## Ga2S3 [R-3c], (11-20) surface, 6.2 Å film
r²SCAN+D3(BJ) results
remark: doubtful: it includes the strain energy of another functional's geometry
E_surf: 0.54 J m⁻²

## C49-TiSi2(001) surface, 12.5 Å film
rev-vdW-DF2 results
remark: doubtful: it includes the strain energy of another functional's geometry
E_surf: 1.79 J m⁻²

## monoclinic ordered Sc0.75In0.25N(010) surface [C2/m], 4.9 Å film
DFT (PBE) results
E_surf: 2.52 J m⁻²

## GaSb-I(110) surface, 4.3 Å film
WC results
remark: doubtful: it includes the strain energy of another functional's geometry
E_surf: 0.47 J m⁻²

## SnSb [Pmna], (100) surface, 12.0 Å film
DFT (PBE) results
remark: doubtful: it includes the strain energy of another functional's geometry
E_surf: 0.30 J m⁻²

## PdNiSi2 [P21/m], (010) surface, 8.5 Å film
DFT (PBE) results
remark: doubtful: it includes the strain energy of another functional's geometry
E_surf: 1.65 J m⁻²

## baddeleyite TiO2(100) surface, 14.1 Å film
rev-vdW-DF2 results
remark: doubtful: it includes the strain energy of another functional's geometry
E_surf: 1.40 J m⁻²
experiment: TiO2 (rutile, P42/mnm): mean surface energy = 2.2 J/m² (surface enthalpy)

## trigonal InGaAlAs3(11-20) surface [P3m1], 8.2 Å film
DFT (r2SCAN) results
E_surf: 0.65 J m⁻²

## trigonal Au3AgIn(11-20) surface [P3m1], 4.6 Å film
DFT-LDA results
remark: doubtful: it includes the strain energy of another functional's geometry
E_surf: 1.14 J m⁻²

## orthorhombic ZrTi2O(100) surface [Cmmm], 9.3 Å film
PET-OMAD-S (machine-learned potential) results
E_surf: 1.68 J m⁻²

## hexagonal TaN(10-10) surface [P63/mmc], 10.0 Å film
DFT (PBEsol) results
E_surf: 2.43 J m⁻²

## NbReSi [P-62m], (10-10) surface, 17.8 Å film
DFT (r2SCAN) results
remark: doubtful: it includes the strain energy of another functional's geometry
E_surf: 2.68 J m⁻²